Q: What does HSE06 give for $\mathrm{Mn_{Ga}}$-$\mathrm{N_{i}}$ in wurtzite gallium nitride (charge -1, spin 2, about Cs symmetry, nucleus: Ga with 5 N at 1.93 to 2.03 Å, 3.16 Å from the atom with the most spin)?
A: The ⁶⁹Ga nuclear quadrupole coupling eQV_zz/h is 27.2 MHz, the quadrupole asymmetry parameter is 0.25, the Voronoi spin population of the atom is 0.010 electrons, the atomic s spin population ρ$_{s}$ (PAW sphere) is 0.005 electrons, the N$_{p}$↑ − N$_{p}$↓ in the atom's PAW sphere is 0.008 electrons and the d-projected spin magnetization within the atom's PAW sphere is -0.001 electrons.

Q: What does PBEsol on HSE06 geometries give for $\mathrm{Li_{Ga}}$-$\mathrm{S_{O}}$ in β-gallium oxide (charge -1, spin 1/2, on the Ga site with 4 O at a mean 1.84 Å and the O site with 3 Ga at a mean 1.91 Å, about Cs symmetry, nucleus: Ga with 5 O at 1.94 to 2.13 Å and 1 S at 2.30 Å, 2.3 Å from the atom with the most spin, mean of 2 alike) (remark: this charge is never the stable one)?
A: The ⁶⁹Ga nuclear quadrupole coupling eQV_zz/h is -11.8 MHz and the Voronoi spin population of the atom is -0.001 electrons.